Calculated properties

MoW2S9 [Cmmm] / r2SCAN / mass density: 3.765 g/cm³ / mean nearest-neighbour distance: 2.332 Å / unit-cell edge length a: 9.069 Å / lattice parameter b: 15.70 Å / cell length c: 4.659 Å / ⟨d⟩ from the S site to its 2 NNs: 2.338 Å
cerium nickel zirconium oxide Ce2NiZrO6 [#225] / r2SCAN / net spin moment: 0.4 μ_B/atom